Simulation summary

Ti2Ag2C (space group No. 166) was studied in DFT-r2SCAN, where its heat of formation equals -0.46 eV/atom. SrPdTe (space group F-43m) was studied in MS2 (remark: doubtful: it includes the strain energy of another functional's geometry), where its heat of formation equals -1.01 eV/atom.